DFT results

With r²SCAN molecular dynamics, we obtain for the recoil ejection of GeCl from the surface of (2×1)-reconstructed germanium (100) surface with one chlorine atom bonded to each dimer atom (GeCl group with 3 Ge–Ge bonds to the solid and its Ge at 2.03 Å below the outermost atom, launched as a whole along the outward normal, 1.28 nm² surface cell, T = 0 K) (remark: not checked against measurements) a residual outward E_trans of escaped GeCl (est., E_recoil = 6.496 eV) of 0.25 eV and a residual outward E_trans of escaped GeCl (est., E_recoil = 7.052 eV) of 0.96 eV.